Computed values

Task: estimate the rev-vdW-DF2 result for CH2CO(ads) → CH2C(ads) + O(ads) on Si-terminated IrSi(011) (axes b < a < c) (remark: not checked against measurements).
Answer: energy of reaction with all species adsorbed separately 0.86 eV

Task: estimate the HSE06-D3(BJ)//r2SCAN+rVV10 result for the etch step (*Si)SiF3 + F2(g) → *SiF + SiF4(g) (F2 breaking the last Si-Si back bond; once the site has reacted with 2 F2; Ge in place of one of the site's Si neighbours) on Si(100)-(2×1), with one F on each dimer atom (1.18 nm² cell) (remark: not checked against measurements).
Answer: net reaction energy including product desorption, relative to the separated reactants -7.47 eV